BaMgZn [P4/nmm] (on the lattice of BaMgAu) was studied in HSEsol, where its calculated band gap equals 0.00 eV.
Within PBEsol, CdSiN₂ [I4̄2d] (at 20 GPa) is found to have a volume of 10.8 Å³/atom.
ZrSi2C3 [Imm2] was studied in PET-OMat-S (machine-learned potential), where its bulk modulus equals 176 GPa.
Rb₂CaMgAs₂ [P4̄m2] was studied in r2SCAN, where its volume equals 31.7 Å³/atom.
Within r2SCAN+rVV10, TlCl₂Br [Cm] (at 1.5 GPa) is found to have a volume of 27.1 Å³/atom.
Ni₂C [I4/mcm] (at 8 GPa) was studied in r2SCAN-L, where its volume equals 8.5 Å³/atom.
YTiWIr₂ [I4̄m2] was studied in HSE06, where its calculated band gap equals 0.00 eV.
Within r2SCAN, B₄Al₃NP₆ [R3m] is found to have a formation energy of -0.43 eV/atom.
Within PBEsol, KLiTe [P4/nmm] (remark: without LO-TO splitting) is found to have a highest zone-center phonon frequency of 339 cm-1.
Within PBEsol+D3(BJ), Sr2AuAs [R3m] is found to have a volume of 30.2 Å³/atom.
Pd₄Si₃Ge [Pm] was studied in PBEsol, where its volume equals 14.9 Å³/atom.
PbZn3S4 [P-43m] was studied in r2SCAN, where its hole mass (harmonic mean over directions) equals 0.869 m_e.
MgZnO₂ [R3̄m] (+1.6% uniaxial strain along [0001]) was studied in rigid-ion Morse (force field), where its volume equals 9.4 Å³/atom.
Within r2SCAN, CaAl₂C₂ [P3̄m1] is found to have a lattice constant a of 3.461 Å, a lattice constant c of 6.256 Å, a density of 3.022 g/cm³, a mean distance to the nearest neighbour of 2.182 Å, a shortest distance from Ca to its first shell of neighbours of 2.698 Å and a longest distance from Ca to its first shell of neighbours of 3.037 Å.
Within PBEsol, Hg₂Zn₃S₂Te₃ [Imm2] (+2% uniaxial strain along [100]) is found to have an energy relative to the unstrained cell of 1.859 meV/atom and a uniaxial stress, positive in tension of 1.103 GPa.
Within HISS, In3Ga2AlP6 [P-4m2] (on the lattice of In3Ga2AlAs6) is found to have a calculated smallest direct gap of 1.681 eV.